* ordered Ta$_{0.5}$Nb$_{0.5}$Sb (No. 44), (100) biaxial strain, ε = +1.6%: r²SCAN calculated band gap 0.00 eV
* Ca$_{4}$GeN$_{4}$ (No. 14), (010) in-plane biaxial strain of +3%, no out-of-plane cell relaxation: HSE calculated band gap 2.32 eV
* K$_{4}$LiAlF$_{8}$ (No. 12): HSE06@PBE calculated band gap 7.88 eV
* ordered SnSe$_{0.5}$Te$_{0.5}$, atomically thin sheet, biaxially strained in plane by +1%: GGA-PBE (remark: doubtful: the k-points may have missed a band edge, or a crossing of bands) calculated band gap 0.87 eV